Calculations on a niobium substitutional on hafnium complexed with a vacancy on the oxygen sublattice (Nb_Hf–V_O) in monoclinic HfO2 (on O bonded to 4 Hf at 2.20 Å on average, magnetization 1 μB per cell at charge -2 and 2 μB per cell at charge -3, not the lowest-energy form at charge -3) with HISS yield a mass-weighted atomic displacement between the relaxed -2 and -3 charge states of 2.61 amu^½ Å and a maximum ionic displacement between the -2 and -3 charge states of 0.19 Å.
Calculations on a mercury substitutional on silicon (Hg_Si) in β-Si3N4 (μ_tot(q = 0) = 2 μB, μ_tot(q = -1) = 1 μB) with HSE yield a mass-weighted atomic displacement between the relaxed 0 and -1 charge states of 3.29 amu^½ Å and a maximum ionic displacement between the 0 and -1 charge states of 0.21 Å.
With HSE, we obtain for a rhodium substitutional on aluminum (Rh_Al) in α-Al2O3 (#167) (μ_tot(q = -2) = 2 μB, μ_tot(q = -3) = 1 μB) (remark: one charge is never the lowest (negative U)) a mass-weighted atomic displacement between the relaxed -2 and -3 charge states of 7.80 amu^½ Å and a maximum ionic displacement between the -2 and -3 charge states of 0.87 Å.
With r²SCAN, we obtain for an iridium substitutional on silicon (Ir_Si) in alpha-quartz SiO2 (total magnetic moment 3 μB for q = 0 and 2 μB for q = -1, metastable configuration at q = -1) a mass-weighted atomic displacement between the relaxed 0 and -1 charge states of 4.53 amu^½ Å and a maximum ionic displacement between the 0 and -1 charge states of 0.59 Å.
With DD-r2SCAN, we obtain for a boron-vacancy complex (B_Si–V_Si) in diamond cubic Si (μ_tot(q = +1) = 0 μB, μ_tot(q = 0) = 1 μB) a mass-weighted atomic displacement between the relaxed +1 and 0 charge states of 3.30 amu^½ Å and a maximum ionic displacement between the +1 and 0 charge states of 0.33 Å.
With r²SCAN, we obtain for a manganese substitutional on silicon (Mn_Si) in 4H-SiC (#186) (at a hexagonal (h) Si lattice site, total spin moment 4 μB in the -1 charge state and 5 μB in the -2 charge state) a mass-weighted atomic displacement between the relaxed -1 and -2 charge states of 0.70 amu^½ Å and a maximum ionic displacement between the -1 and -2 charge states of 0.07 Å.
Calculations on a substitutional hafnium impurity (Hf_C) in diamond (C) (μ_tot(q = +1) = 1 μB, μ_tot(q = 0) = 0 μB) with DD-r2SCAN yield a mass-weighted atomic displacement between the relaxed +1 and 0 charge states of 1.28 amu^½ Å and a maximum ionic displacement between the +1 and 0 charge states of 0.12 Å.
Calculations on a tungsten interstitial (W_i) in wurtzite GaN (total magnetic moment 0 μB for q = +4 and 1 μB for q = +3, metastable configuration at q = +3) with HSE yield a mass-weighted atomic displacement between the relaxed +4 and +3 charge states of 3.38 amu^½ Å and a maximum ionic displacement between the +4 and +3 charge states of 0.17 Å.